{"formula": "MgSn2PbO4", "sg": "I4mm", "xc": "PBE+D3(BJ)", "second-order elastic constant C11 [GPa]": 158.9, "second-order elastic constant C12 [GPa]": -1.90, "second-order elastic constant C13 [GPa]": 12.55, "second-order elastic constant C33 [GPa]": 28.30, "second-order elastic constant C44 [GPa]": 2.65, "ω_max(Γ) of the simulation cell [1/cm]": 554.2}